{"formula": "Pb3Mg2S3Se2", "sg": "R-3m", "xc": "TM", "direction-averaged hole mass mh (harmonic mean) [mₑ]": 0.256}
{"formula": "MgAgBO3", "sg": "P-1", "xc": "DFT-PBEsol", "remark": "doubtful", "direction-averaged hole mass mh (harmonic mean) [mₑ]": 2.143}
{"formula": "CdK4As2", "sg": "R-3m", "case": "at 4 GPa", "xc": "DFT-PBEsol", "remark": "doubtful", "direction-averaged hole mass mh (harmonic mean) [mₑ]": 1.950}
{"formula": "HgLi2SiTe4", "sg": "I-42m", "xc": "WC", "remark": "doubtful", "direction-averaged hole mass mh (harmonic mean) [mₑ]": 0.966}
{"formula": "Zn2CdBe2Se5", "sg": "R3m", "xc": "SOGGA11", "direction-averaged hole mass mh (harmonic mean) [mₑ]": 0.471}
{"formula": "ZnOsNa2C6N6", "sg": "Fm-3m", "xc": "DFT (LDA)", "direction-averaged hole mass mh (harmonic mean) [mₑ]": 1.444}
{"formula": "Al5P3O3", "sg": "Pmm2", "xc": "DFT-r2SCAN", "direction-averaged hole mass mh (harmonic mean) [mₑ]": 0.420}
{"formula": "LiRbF2", "sg": "Cmcm", "xc": "DFT-HSE06", "remark": "doubtful", "direction-averaged hole mass mh (harmonic mean) [mₑ]": 3.615}
{"formula": "Li2KSb", "sg": "R-3m", "xc": "DFT-PBEsol", "direction-averaged hole mass mh (harmonic mean) [mₑ]": 0.292, "Voigt–Reuss–Hill shear modulus [GPa]": 14.49, "modulus of elasticity (Hill average) [GPa]": 34.15, "elastic constant C11 [GPa]": 67.22, "elastic constant C12 [GPa]": 10.01}
{"formula": "RbTlSe", "sg": "R3m", "xc": "vdW-DF-C09", "direction-averaged hole mass mh (harmonic mean) [mₑ]": 0.867}
{"formula": "GaHg2AgSe2S2", "sg": "Fmm2", "xc": "r2SCAN+D3(BJ)", "direction-averaged hole mass mh (harmonic mean) [mₑ]": 0.540, "mixing enthalpy with respect to I-42m AgHg2GaSe4 and I-42m AgHg2GaS4 [meV per atom]": 4.891}
{"formula": "AlInCuLiSe4", "sg": "I-4", "xc": "vdW-DF3-opt2", "direction-averaged hole mass mh (harmonic mean) [mₑ]": 0.498, "mixing enthalpy with respect to I-4 Cu2InAlSe4 and I-4 Li2InAlSe4 [meV per atom]": 6.627}
{"formula": "MnCdSe2", "sg": "Pmm2", "xc": "r2SCAN+rVV10", "remark": "not the ground state", "direction-averaged hole mass mh (harmonic mean) [mₑ]": 0.239, "maximum atom-resolved spin moment [μ_B]": 4.510}
{"formula": "Au2K2SeS", "sg": "Pmc2_1", "xc": "DFT-r2SCAN", "direction-averaged hole mass mh (harmonic mean) [mₑ]": 1.984, "largest normal-mode wavenumber at the simulation cell's Brillouin-zone center [cm⁻¹]": 327.4, "mixing enthalpy with respect to Pnma KAuS and Pnma KAuSe [meV per atom]": 2.059}
{"formula": "ZrSrTeO6", "sg": "P312", "xc": "OFR2", "direction-averaged hole mass mh (harmonic mean) [mₑ]": 6.027}
{"formula": "Hg2Be2SeS3", "sg": "Pm", "xc": "DFT-r2SCAN", "direction-averaged hole mass mh (harmonic mean) [mₑ]": 0.433, "largest normal-mode wavenumber at the simulation cell's Brillouin-zone center [cm⁻¹]": 572.7}